DFT results

crystal  space group  theory  calculated band gap E_g [eV]
Tl₃CuSb₂Te₂  P4̄m2  HSE06  0.00